First-principles data

GdMoB4 (Pbam, No. 55) by harmonic phonons (r2SCAN, with PBEsol+U's Born charges) -> vibrational zero-point energy at the r²SCAN level 86.5 meV per atom, maximum phonon frequency (r2SCAN) 860 cm⁻¹, lowest cell-doubling phonon frequency (r2SCAN, negative if imaginary) 70 cm⁻¹, upper edge divided by lower edge of the lowest-frequency gap in the r2SCAN phonon spectrum (set to 1 without a gap) 1.24, volumetric heat capacity at 298 K in the harmonic approximation (r2SCAN) 2.539 MJ/(m³·K)
TlUO3 (Pm-3m, No. 221) by harmonic phonons (r2SCAN, with PBEsol+U's Born charges) -> vibrational zero-point energy at the r²SCAN level 40.9 meV per atom, maximum phonon frequency (r2SCAN) 780 cm⁻¹, lowest cell-doubling phonon frequency (r2SCAN, negative if imaginary) 48 cm⁻¹, upper edge divided by lower edge of the lowest-frequency gap in the r2SCAN phonon spectrum (set to 1 without a gap) 1.56, 1D u_rms(Tl) at 0 K (r2SCAN) 0.0406 Å, average vibrational frequency of Tl (r2SCAN) 53 cm⁻¹
Li4CoTeO6 (C2, No. 5) by harmonic phonons (r2SCAN, with PBEsol+U's Born charges) -> vibrational zero-point energy at the r²SCAN level 68.1 meV per atom, maximum phonon frequency (r2SCAN) 715 cm⁻¹, lowest cell-doubling phonon frequency (r2SCAN, negative if imaginary) 61 cm⁻¹, upper edge divided by lower edge of the lowest-frequency gap in the r2SCAN phonon spectrum (set to 1 without a gap) 1, volumetric heat capacity at 298 K in the harmonic approximation (r2SCAN) 3.402 MJ/(m³·K)
Li4Ni3Ti3O7(TeO6)(TeO3) (Cm, No. 8) by harmonic phonons (r2SCAN, with PBEsol+U's Born charges) -> vibrational zero-point energy at the r²SCAN level 70.5 meV per atom, maximum phonon frequency (r2SCAN) 785 cm⁻¹, lowest cell-doubling phonon frequency (r2SCAN, negative if imaginary) 46 cm⁻¹, upper edge divided by lower edge of the lowest-frequency gap in the r2SCAN phonon spectrum (set to 1 without a gap) 1, volumetric heat capacity at 298 K in the harmonic approximation (r2SCAN) 2.895 MJ/(m³·K)
Na2HgF6 (Pnnm, No. 58) by harmonic phonons (r2SCAN, with PBEsol's Born charges) -> vibrational zero-point energy at the r²SCAN level 41.4 meV per atom, maximum phonon frequency (r2SCAN) 490 cm⁻¹, lowest cell-doubling phonon frequency (r2SCAN, negative if imaginary) 19 cm⁻¹, upper edge divided by lower edge of the lowest-frequency gap in the r2SCAN phonon spectrum (set to 1 without a gap) 1.11, volumetric heat capacity at 298 K in the harmonic approximation (r2SCAN) 2.326 MJ/(m³·K)
NiTaO4 (I41md) by harmonic phonons (r2SCAN, with PBEsol+U's Born charges) -> vibrational zero-point energy at the r²SCAN level 69.5 meV per atom, maximum phonon frequency (r2SCAN) 847 cm⁻¹, lowest cell-doubling phonon frequency (r2SCAN, negative if imaginary) 57 cm⁻¹, upper edge divided by lower edge of the lowest-frequency gap in the r2SCAN phonon spectrum (set to 1 without a gap) 1.02, volumetric heat capacity at 298 K in the harmonic approximation (r2SCAN) 2.931 MJ/(m³·K)